bare W(110), reaction C6H9* + H2 → hexyne + H* at a full inhibitor layer of 3-hexyne (bound by hexyne → C6H9* + ½ H2; 3.4 per nm²), 1.48 nm² cell / RPBE//r2SCAN+rVV10 (remark: r2SCAN+rVV10 missed its lab check on layers' densities and losses; a barrierless path may exist; a higher saddle may lie on the way; the saddle may be that of another motion) / E_TS − E_IS, with the adsorbed state as initial state (IS) 0.84 eV / transition-state energy relative to the separated reactants 0.86 eV
otherwise unpassivated Si(001)-(2×1), reaction BCl* → B* + Cl* (decomposition of an adsorbed fragment; the group's Cl moves to a surface Si atom that is two bonds from its site) bridging the two atoms of one dimer (Si and Si), surface supercell of 2.36 nm² / HSE06-D3(BJ)//r2SCAN+rVV10 (remark: r2SCAN+rVV10 missed its lab check on barriers) / activation energy 1.22 eV / reverse barrier height E_b,rev 0.66 eV
amorphous HfO2 with 6.7×10¹⁴ OH/cm², reaction AlMe2(OiPr) → AlMe(OiPr)* + Me* (AlMe2(OiPr) = isopropoxodimethylaluminium), supercell area of 1.19 nm² / r2SCAN+rVV10 (remark: this method missed its lab check on barriers; includes a rearrangement of the surface; one patch of a glass that a learned potential made) / E_TS − E_IS, with the adsorbed state as initial state (IS) 0.77 eV
bare TiN(100), reaction [C5H7O2]* + WF6 → F* + [C5H7O2]WF5* at a full inhibitor layer of acetylacetone (enol) (bound by Hacac → C5H7O2* + ½ H2; 3.4 per nm²), less one molecule per cell,, 1.78 nm² cell / optB88-vdW//r2SCAN+rVV10 (remark: not checked against measurements; from a constrained structure, not a true saddle; its electronic state is in doubt; the adsorbed precursor is ionized, so this holds only at about one per cell) / E_TS − E_IS, with the adsorbed state as initial state (IS) 0.73 eV